DFT results

With r2SCAN, we obtain for the Ir-Zn-Sn compound Ir₂Zn₃Sn₂ (P6₃/mmc) a Re(ε) at 633 nm of -0.74 and an imaginary permittivity ε″ at 633 nm of 9.5.